DFT results

According to WC, the (10-11) surface of rhombohedral magnesium hafnate (MgHfO3) (space group #148) (thickness t = 17.5 Å) (remark: doubtful: it includes the strain energy of another functional's geometry) has a surface formation energy of 1.70 J/m².
At the PET-OMat-S (machine-learned potential) level, the (100) surface of TiFe2Co5 (space group I4/mmm) (7.7 Å film) shows a surface formation energy of 2.22 J/m².
At the SG4 level, the (110) surface of BeCd2O3 (space group Cmc21) (15.0 Å film) (remark: doubtful: it includes the strain energy of another functional's geometry) shows a surface formation energy of 1.74 J/m².
At the PET-OMAD-S (machine-learned potential) level, the (110) tetragonal Rh1 Ta1 Zr2 surface (space group #123) (thickness t = 4.6 Å) shows a surface formation energy of 1.54 J/m².
At the SOGGA level, the (110) tetragonal Au1 Hf1 In1 surface (space group #139) (thickness t = 7.2 Å) (remark: doubtful: it includes the strain energy of another functional's geometry) shows a surface formation energy of 1.35 J/m².
At the PBEsol level, the (100) tetragonal C2 Co1 Sc1 surface (space group #129) (thickness t = 11.6 Å) shows a surface formation energy of 2.46 J/m².
At the r2SCAN level, the (110) cubic Al1 Ir1 Ru1 Ti1 surface (space group #216) (thickness t = 8.5 Å) shows a surface formation energy of 2.82 J/m².
According to optB88-vdW, the (10-11) surface of Ca4Au2Ge (space group R-3m) (12.9 Å film) (remark: doubtful: it includes the strain energy of another functional's geometry) has a surface formation energy of 0.98 J/m².
According to AM05, the (11-20) rhombohedral C4 Hf2 Nb1 Ti1 surface (space group #160) (thickness t = 8.0 Å) (remark: doubtful: it includes the strain energy of another functional's geometry) has a surface formation energy of 3.69 J/m².
At the r2SCAN level, the (11-20) surface of CsLaTe2 (space group R3m) (11.7 Å film) shows a surface formation energy of 0.43 J/m².
According to PET-OMat-S (machine-learned potential), the (11-20) rhombohedral Sb4 Te3 surface (space group #166) (thickness t = 8.6 Å) has a surface formation energy of 0.30 J/m².
According to r2SCAN+SOC, the (001) orthorhombic Hf3 In1 Ti1 surface (space group #63) (thickness t = 8.7 Å) (remark: doubtful: it includes the strain energy of another functional's geometry) has a surface formation energy of 1.75 J/m².
According to PBEsol, the (0001) trigonal Ba2 Ca7 surface (space group #162) (thickness t = 9.7 Å) has a surface formation energy of 0.50 J/m².
At the HISS+SOC level, the (110) cubic Hf1 Mg1 Ni1 Zn1 surface (space group #216) (thickness t = 11.1 Å) (remark: doubtful: it includes the strain energy of another functional's geometry) shows a surface formation energy of 1.56 J/m².
At the rMS-RPBEl level, the (0001) rhombohedral Ta2 W5 surface (space group #166) (thickness t = 19.3 Å) (remark: doubtful: it includes the strain energy of another functional's geometry) shows a surface formation energy of 3.66 J/m².
At the optPBE-vdW level, the (100) surface of PdAuAgIn (space group I-4m2) (4.2 Å film) (remark: doubtful: it includes the strain energy of another functional's geometry) shows a surface formation energy of 0.91 J/m².
According to r2SCAN, the (010) surface of PdTeSe (space group P21/m) (7.8 Å film) has a surface formation energy of 0.68 J/m².
At the HSE06 level, the (10-10) trigonal As1 S2 Sc3 surface (space group #164) (thickness t = 6.4 Å) (remark: doubtful: it includes the strain energy of another functional's geometry) shows a surface formation energy of 1.20 J/m².
According to HSE06, the (101) tetragonal Mn3 Ni2 surface (space group #123) (thickness t = 10.8 Å) (remark: doubtful: it includes the strain energy of another functional's geometry) has a surface formation energy of 1.61 J/m².
At the PBEsol level, the (10-10) hexagonal Al3 Cu2 Ni1 Y3 surface (space group #189) (thickness t = 6.0 Å) shows a surface formation energy of 1.54 J/m².
At the PET-OMat-S (machine-learned potential) level, the (100) orthorhombic Mn1 N3 Zn2 surface (space group #36) (thickness t = 9.4 Å) (remark: not the ground state) shows a surface formation energy of 0.99 J/m².
According to LDA, the (001) orthorhombic Ba1 Cd1 S2 surface (space group #62) (thickness t = 6.9 Å) has a surface formation energy of 0.65 J/m².
According to r2SCAN, the (001) orthorhombic Al2 As2 Ga1 P1 surface (space group #71) (thickness t = 17.0 Å) has a surface formation energy of 0.70 J/m².
At the r2SCAN level, the (001) surface of Nb4SnSe8 (space group F-43m) (5.3 Å film) shows a surface formation energy of 0.32 J/m².